Calculated properties

MnPtCuZn in F-43m, #216 / r²SCAN / stiffness matrix element C11: 153 GPa / stiffness matrix element C12: 151 GPa / stiffness matrix element C44: 90.1 GPa